First-principles data

Formula  System  Theory  Remark  ⁷⁵As isotropic hyperfine coupling constant a_iso [MHz]  ⁷⁵As anisotropic hyperfine constant b (A∥ = a + 2b) [MHz]
gallium arsenide  C_As-V_As complex, charge +1, spin 1/2, about Cs symmetry, nucleus: As with 4 Ga at 2.45 to 2.48 Å, 2.45 Å from the atom with the most spin, mean of 2 alike  r2SCAN on HSE06 geometries  this charge is never the stable one; the isotropic part lacks core polarization; in a test radical the isotropic part was over 25% off the all-electron value  29.9  9.83